Computed values

Q: What does HSE06 give for interstitial Nb in diamond cubic Si (Fd-3m) (in its lowest form at each charge) (remark: a charge isn't stable at this strain)?
A: The charge transition level ε(0/-1) relative to the VBM at +2% biaxial strain in the (001) plane, most favorable defect orientation is 0.829 eV.